Simulation summary

WSSe/MoSe2 heterobilayer with AbA BaB stacking (WSSe on top, S-W-Se from bottom to top), registry given bottom first, anions in caps, strained to a shared lattice constant a; LDA (remark: not checked against measurements); valence band maximum with respect to the top-surface vacuum level -4.723 eV; conduction band minimum relative to the top vacuum level -3.662 eV